DFT results

Within r2SCAN meta-GGA, iron substituting for nickel (Fe_Ni) (4-fold site) in Ca2Ni3ZnSi4 (C222) (1/9 substitution) is found to have a mean density of states in a window of roughly ±0.4 eV centred on EF of 0.437 states/eV per atom, a spin polarization near the Fermi level of -5.09 % and a maximum site-projected spin moment of 2.614 μB. Within DFT (PBEsol), CsCl-type VRu is found to have a mean density of states in a window of roughly ±0.4 eV centred on EF of 1.643 states/eV per atom. Within N12, lead substituting for aluminum (Pb_Al) in Sr2CaPt7Al2 (R-3m) (x_Pb = 25%) is found to have a mean density of states in a window of roughly ±0.4 eV centred on EF of 0.410 states/eV per atom. Within r²SCAN+D3(BJ), arsenic substituting for sulfur (As_S) (site 3 of 3) in ordered SnS0.75Se0.75Te0.5 (Pm) (1/6 substitution) is found to have a mean density of states in a window of roughly ±0.4 eV centred on EF of 0.204 states/eV per atom. A neutral iron vacancy (V_Fe) (next to 2 Fe, 8 Ni and 2 Pt) in Fe3PtNi4 (I4/mmm) (supercell of 32 atoms) was studied in DFT (PBEsol), where its mean density of states in a window of roughly ±0.4 eV centred on EF equals 0.837 states/eV per atom, its spin polarization near the Fermi level equals -48.89 %, its cell spin magnetic moment equals 42.76 μB and its maximum site-projected spin moment equals 2.916 μB. Neutral antisite lanthanum on the calcium sublattice (La_Ca) in CaLa3Pt2 (Pmc2_1) (supercell of 24 atoms) was studied in HSE06 hybrid DFT, where its mean density of states in a window of roughly ±0.4 eV centred on EF equals 0.774 states/eV per atom. Copper substituting for chromium (Cu_Cr) in cubic Laves phase NbCr2 (1/16 substitution) was studied in vdW-DF-cx (remark: doubtful: the average over energy may be far from the value at the Fermi level itself, and can even change the other way), where its mean density of states in a window of roughly ±0.4 eV centred on EF equals 1.055 states/eV per atom. Within DFT-LDA, a neutral silicon vacancy (V_Si) (next to 9 Si, 4 Ti and 1 W) in Ti3WSi8 (C222) (supercell of 24 atoms) is found to have a mean density of states in a window of roughly ±0.4 eV centred on EF of 0.398 states/eV per atom. Within vdW-DF2, antimony substituting for molybdenum (Sb_Mo) (next to 4 S and 2 Se) in Ta2Mo3S5Se5 (P1) (1/6 substitution) is found to have a mean density of states in a window of roughly ±0.4 eV centred on EF of 0.396 states/eV per atom. Within HSE06 hybrid DFT, strontium substituting for lanthanum (Sr_La) (next to 3 S and 3 Se) in La8AsSe4S3 (R-3m) (1/16 substitution) is found to have a mean density of states in a window of roughly ±0.4 eV centred on EF of 0.383 states/eV per atom. Within PBEsol+SOC, MgLa2FeS6 (R-3) is found to have a mean density of states in a window of roughly ±0.4 eV centred on EF of 0.481 states/eV per atom, a maximum site-projected spin moment of 1.509 μB and a magnitude of the largest atomic orbital magnetic moment of 0.067 μB. Within r²SCAN+SOC, oxygen substituting for nitrogen (O_N) (site 2 of 3) in Zr3Nb2MoN6 (P-6m2) (x_O = 16.7%) is found to have a mean density of states in a window of roughly ±0.4 eV centred on EF of 0.370 states/eV per atom. Within v2-sregTM, Si substituting for Ga in theta-CuGa2 (P4/mmm) (6.25% Si) is found to have a mean density of states in a window of roughly ±0.4 eV centred on EF of 0.264 states/eV per atom. Within DFT (PBEsol), germanium substituting for gallium (Ge_Ga) (site 4 of 4) in ordered Ga0.7Al0.3 (P-1) (1/28 substitution) (remark: doubtful: the cells may differ in a second way, such as a distortion that only some of them made, so their differences needn't come from the stated change) is found to have a mean density of states in a window of roughly ±0.4 eV centred on EF of 0.368 states/eV per atom. Si substituting for Al (next to 6 Ag and 4 Al) in YAg7Al5 (C2) (1 in 10) was studied in DFT (PBEsol), where its mean density of states in a window of roughly ±0.4 eV centred on EF equals 0.292 states/eV per atom. Within HISS, indium substituting for aluminum (In_Al) (site 3 of 4) in TiNi2Al5 (P2/m) (1/20 substitution) is found to have a mean density of states in a window of roughly ±0.4 eV centred on EF of 0.373 states/eV per atom. Within DFT (PBEsol), Ra2HgAs2 (P4/mbm) is found to have a mean density of states in a window of roughly ±0.4 eV centred on EF of 0.436 states/eV per atom. Within DFT-LDA, a neutral native platinum interstitial (Pt_i) in PtGaAl4 (Fddd) (supercell of 24 atoms) is found to have a mean density of states in a window of roughly ±0.4 eV centred on EF of 0.222 states/eV per atom. Within r2SCAN meta-GGA, indium substituting for iridium (In_Ir) (13-fold site) in Ir3Si (I4/mcm) (1/24 substitution) is found to have a mean density of states in a window of roughly ±0.4 eV centred on EF of 0.507 states/eV per atom. Within HISS, ordered RuCl2.5I0.5 (Amm2) (remark: doubtful: the result may owe much to the strain of another method's geometry) is found to have a mean density of states in a window of roughly ±0.4 eV centred on EF of 0.246 states/eV per atom. Within HISS, boron substituting for carbon (B_C) (site 2 of 3) in Mo4C3Si (Pmm2) (x_B = 8.33%) is found to have a mean density of states in a window of roughly ±0.4 eV centred on EF of 0.282 states/eV per atom. Within AM05, Na substituting for Ca in CaCrMnP2 (I-4m2) (1 in 5) is found to have a mean density of states in a window of roughly ±0.4 eV centred on EF of 0.719 states/eV per atom, a spin polarization near the Fermi level of -0.84 %, a cell spin magnetic moment of 14.24 μB and a maximum site-projected spin moment of 1.582 μB. Within DFT (PBEsol), a neutral tellurium vacancy (V_Te) (site 1 of 2) in Sc6Ge2PTe3 (C2/m) (supercell of 36 atoms) is found to have a mean density of states in a window of roughly ±0.4 eV centred on EF of 0.373 states/eV per atom. Neutral antisite carbon on the bismuth sublattice (C_Bi) in MgLa2CBi (P4/mmm) (supercell of 40 atoms) was studied in AM05 (remark: doubtful), where its mean density of states in a window of roughly ±0.4 eV centred on EF equals 0.441 states/eV per atom.